Computed values

P for Ge in plane 4 (site 4, with 1 Ge and 3 Si as neighbours) at a contact of amorphous Ti0.33(Si,Ge)0.67 on Si0.5Ge0.5, sample 2 | r²SCAN (VASP, relaxed, force limit: 0.01) | bulk-to-site segregation energy -0.47 eV | electron barrier height shift -0.936 eV | dopant-induced volume change ΔV -1.67 Å3
substitutional P on Si site 13 (6 Ti and 1 Si neighbors) in the film of the amorphous Ti0.50Si0.50/Si contact (sample 8) | r²SCAN (VASP, relaxed) | bulk-to-site segregation energy -1.37 eV | electron barrier height shift -0.0131 eV | dopant-induced volume change ΔV -0.567 Å3